Simulation summary

orthorhombic NbCoB [Pnma, #62], NM calculation by DFT-r2SCAN -> G-modulus 163 GPa, Young's modulus E 409 GPa